Simulation summary

| compound | case | method | remark | result |
|---|---|---|---|---|
| amorphous SiO2 with 4.1 OH per nm² | reaction [C5H12O2Si]H* + RuO4 → [C5H12O2Si]ORuO2(OH)* at a full inhibitor layer of trimethoxy(propyl)silane (bound by Si(nPr)(OMe)3 + H* → SiC5H13O2* + CH4O; 2.8 per nm²), less one molecule per cell,, 1.45 nm² cell, gas at 10 Pa | transition-state theory on HSE06-D3(BJ)//r2SCAN+rVV10 | not checked against measurements; its electronic state is in doubt; one patch of a glass that a learned potential made; the slab has a lower form; with estimated vibrations | Arrhenius activation energy of the reaction from the adsorbed state at 250 °C 0.83 eV; log10 of the first-order rate constant for reaction of the adsorbed species, in s⁻¹, at 250 °C 3.3; log10(k_rev/s⁻¹) at 250 °C -13.0; base-10 logarithm of the reactive sticking coefficient, 250 °C -6.5 |
| bare Ru(0001) slab | reaction thiophene → C4H3S* + H* (by C-H scission), A = 1.01 nm², P = 10 Pa | transition-state theory on r2SCAN+rVV10 | this method missed its lab check on sticking probabilities; with estimated vibrations | Arrhenius activation energy of the reaction from the adsorbed state at 250 °C 0.74 eV; log10 of the frequency factor for reaction of the adsorbed molecule in s⁻¹ at 250 °C 13.5; log10 of the first-order rate constant for reaction of the adsorbed species, in s⁻¹, at 250 °C 6.4; log10(k_rev/s⁻¹) at 250 °C 7.7; base-10 logarithm of the reactive sticking coefficient, 250 °C 0.0 |
| amorphous Si3N4 with 4.3 NH2 and 4.3 NH per nm² | reaction [C11H19O2]* + RuO4 → [C11H19O2]O2RuO2* at a full inhibitor layer of 2,2,6,6-tetramethyl-3,5-heptanedione (enol) (bound by Hthd + NH2* → C11H19O2* + NH3; 1.7 per nm²), less one molecule per cell,, 1.16 nm² cell, gas at 10 Pa | transition-state theory on HSE06-D3(BJ)//r2SCAN+rVV10 | not checked against measurements; its edge-sharing tetrahedra may be unusually reactive; one patch of a glass that a learned potential made; the reference layer relaxed to a lower form; the slab has a lower form; with estimated vibrations | Arrhenius activation energy of the reaction from the adsorbed state at 250 °C 0.40 eV; log10 of the first-order rate constant for reaction of the adsorbed species, in s⁻¹, at 250 °C 8.2; log10(k_rev/s⁻¹) at 250 °C -5.3; log10 of the one-way (forward) rate per site in s⁻¹ at 250 °C, with no reverse reaction 2.8 |